Simulation summary

HfAlC2 (R-3m) by PBE -> average DOS within approximately ±0.2 eV of the Fermi level 0.538 states/eV per atom, average v_F 4.565 10⁵ m/s